Calculated properties

formula, space group, case, theory, defect formation enthalpy ΔH_f [eV]
intermetallic CrIr2, P-62m, "neutral Ir vacancy defect (v_Ir) (12-fold site), 27-atom cell, Cr-rich", PBEsol, 2.2
In2Ga5P6As, P1, "neutral P vacancy defect (v_P) (site 1 of 6), 42-atom cell, from the pure elements", PBEsol, 2.5